Computed values

RPBE predicts that Cl solute at the Σ5(210)[001] STGB in bcc Mo (area per solute atom of 0.89 nm²) (remark: only its sign in r2SCAN was checked against measurements) has a Rice-Wang change in the work of separation per solute atom (negative if embrittling) (solute at its most stable site on either fracture surface) of -4.10 eV.

PBEsol gives N at the Σ11 (113)[1-10] symmetric tilt grain boundary of fcc Cu (area per solute atom of 0.85 nm²) (remark: only its sign in r2SCAN was checked against measurements) a Rice-Wang change in the work of separation per solute atom (negative if embrittling) (solute at its most stable site on either fracture surface) of -0.59 eV.

RPBE gives the Mn-doped (10-11)[1-210] symmetric tilt GB in hcp Ru (area per solute atom of 0.66 nm²) (remark: only its sign in r2SCAN was checked against measurements) a Rice-Wang change in the work of separation per solute atom (negative if embrittling) (solute at its most stable site on either fracture surface) of -0.18 eV.

PBEsol predicts that Al-site Ti at the symmetric tilt grain boundary with (112) boundary plane and [1-10] tilt axis in θ-CuAl2 (area per solute atom of 0.83 nm²) (remark: not checked against measurements; the fracture surfaces are metastable) has a Rice-Wang change in the work of separation per solute atom (negative if embrittling) (solute left where the cleavage finds it) of 1.62 eV.

RPBE predicts that Cu→Ru substitution (Cu in place of Ru) at the Σ3 (111)[1-10] symmetric tilt GB in CsCl-structure RuAl (area per solute atom of 0.62 nm²) (remark: not checked against measurements; the fracture surfaces are metastable) has a Rice-Wang change in the work of separation per solute atom (negative if embrittling) (solute at its most stable site on either fracture surface) of -1.48 eV.

PBEsol predicts that manganese impurity at the CSL Σ3 (112)[1-10] symmetric tilt boundary in face-centred cubic iridium (area per solute atom of 0.72 nm²) (remark: only its sign in r2SCAN was checked against measurements) has a Rice-Wang change in the work of separation per solute atom (negative if embrittling) (solute at its most stable site on either fracture surface) of -0.11 eV.